When a (100)-oriented monoclinic AuAsTe surface (space group C2/m) (17.2 Å thick layer) is calculated with r²SCAN, the mean NN distance is 2.537 angstrom, the film thickness (nucleus to nucleus) is 16.01 angstrom and the minimum interatomic distance is 2.447 angstrom.
When a (001)-oriented monoclinic Tl2WCl4Br2 surface (space group C2/m) (11.4 Å thick layer) is calculated with rev-vdW-DF2, the WF is 4.66 eV.
We ran HISS on a (110)-oriented film of Ba2AuP (around 8 Å in thickness, indices relative to the ordered structure's axes, outermost P exchanged for As) and found that its computed VBM–CBM gap is 0.67 eV.
When Se_Te (4-fold site) in rhombohedral Rh3Te8 (space group R-3) (1 in every 24 substituted) is calculated with r2SCAN+rVV10 (remark: doubtful: it includes the strain energy of another functional's geometry), the energy of substitution is 0.17 eV.
When Ge_Sn in monoclinic Ca2Pt2Sn (space group C2/m) (1 in every 6 substituted) is calculated with HSE06, the energy of substitution is 0.06 eV.
We ran PBEsol on neutral Co_Ru in cubic MnRuCoSi (space group F-43m) (32-site supercell) and found that its D(E) averaged from about 0.4 eV below to about 0.4 eV above E_F is 0.543 states/eV per atom, its spin polarization ratio near the Fermi energy is 83.87 %, its total spin magnetic moment of the cell is 33.01 μ_B and its maximum site-projected spin moment is 2.963 μ_B.
When triclinic KC2N5H4O6 (space group P1) is calculated with HSE06+D3, the length of lattice vector a is 4.649 angstrom, the b-axis length is 6.155 angstrom, the lattice constant c is 7.808 angstrom, the calculated density is 1.849 g/cm3, the mean NN distance is 1.252 angstrom and the mean interlayer distance is 4.938 angstrom.
When rhombohedral Pd3AuBi6Sb2 (space group R-3) is calculated with r2SCAN+SOC, the D(E) averaged from about 0.4 eV below to about 0.4 eV above E_F is 0.425 states/eV per atom.
We ran PBEsol on tetragonal Lu2Sc2Cu4O4SeS3 (space group I4mm) and found that its volume per atom is 14.0 Å³ per atom.
We ran r²SCAN on monoclinic ordered Sr2CaSn0.5Ge0.5Te4 (space group C2/m) (remark: doubtful) and found that its directionally averaged hole effective mass (harmonic mean) is 1.484 m0.
We ran rev-vdW-DF2 on neutral K_Cs in orthorhombic CsKCdSn (space group Amm2) (relative to the pure elements, supercell of 32 atoms) (remark: doubtful: it includes the strain energy of another functional's geometry) and found that its formation energy is 0.05 eV.
We ran LDA on orthorhombic Mn3Ir2Pt10Ga (space group Pmm2) (pair in the close arrangement) and found that its D(E) averaged from about 0.4 eV below to about 0.4 eV above E_F is 0.823 states/eV per atom, its spin polarization ratio near the Fermi energy is 33.23 %, its total spin magnetic moment of the cell is 11.52 μ_B and its maximum site-projected spin moment is 3.615 μ_B.